Simulation summary

carborundum (P63/mmc, #194) by non-SCC DFTB (tight binding) → energy per atom referenced to the P3m1 structure 1021 meV/atom